MgTi$_{2}$B$_{6}$ (R$\bar{3}$m, no. 166)
functional: PBE
E$_{f}$: -0.69 eV atom⁻¹

K2Ba4S5 (P2/m)
functional: r2SCAN+rVV10
E$_{f}$: -2.04 eV atom⁻¹

ZrVN (P4/nmm, no. 129)
functional: PBE
elastic shear modulus: 132 GPa
Young modulus: 329 GPa

RhBi$_{2}$ (Pa$\bar{3}$, no. 205)
functional: r2SCAN
mass density: 11.67 g/cm3
formation energy ΔE$_{cp}$ relative to the most competing phases: 106 meV/atom
cohesive energy (E$_{coh}$): 3.45 eV atom⁻¹
density of states at the Fermi level: 0.83 per eV per atom
experimental value: RhBi2 (β): density = 11.4 g/cm³ (X-ray)

MnAsO4 (P-1), element: Mg
functional: the filling of voids (a learned potential's choice of filling)
moles of Mg atoms taken up per mole of host formula units: 0.5

delafossite copper indium oxide
functional: PBE
E$_{f}$: -1.11 eV atom⁻¹

NaAlTiO$_{4}$ (Pm, no. 6), nonmagnetic calculation
functional: r2SCAN
volume: 9.9 A^3/atom

LiCAF (LiCaAlF$_{6}$) (P312, no. 149)
functional: an optimally tuned hybrid
calculated bandgap energy: 13.96 eV
experimental value: LiCaAlF6 (Li2ZrF6 type, P-31c): band gap = 12.65 eV

CaCdUF8 (I-4m2)
functional: r2SCAN
calculated bandgap energy: 0.99 eV

LiAlSi$_{2}$O$_{6}$ (P2$_{1}$2$_{1}$2, no. 18), temperature: 1200
functional: PET-MAD corrected by r2SCAN
average linear CTE (300–1200 K, MD with a DFT-corrected MLIP): 1.4 10⁻⁶/K
thermal expansion anisotropy (max − min over the cell axes) from 300 K to 1200 K in MD with a DFT-corrected potential: 10.0 10⁻⁶/K
magnitude of the mean linear thermal expansion coefficient from 300 to 1200 K: 1.4 10⁻⁶/K

LiTiSi$_{2}$O$_{6}$ pyroxene
functional: r2SCAN+U
E$_{f}$: -3.06 eV atom⁻¹

ThP2O7 (P21/m)
functional: the Bethe-Salpeter equation (on r2SCAN's bands)
BSE binding energy of the lowest singlet exciton: 1.845 eV
energy of the first bright exciton relative to the lowest singlet exciton: 285 meV
total oscillator strength of the lowest bright exciton: 0.13 per nm³
oscillator strength of the first bright exciton along its strongest polarization direction: 0.4 per nm³
singlet–triplet energy gap ΔE$_{ST}$: 5.4 meV